Computed values

* CaPt5 in P6/mmm, on the lattice of CePt5: HSE06 theoretical band gap 0.00 eV
* SrSn₂SbAs in C2/m, #12: HSE06 mean atomic volume 30.3 Å^3/atom
* Mg₂Pb₃S₅ in R3̄m, #166: PET-OMat-S (machine-learned potential) formation enthalpy -0.84 eV atom⁻¹
* Zn6SeSTe4 in I222: HSE06 (remark: without LO-TO splitting) highest Γ-point phonon frequency 262 cm⁻¹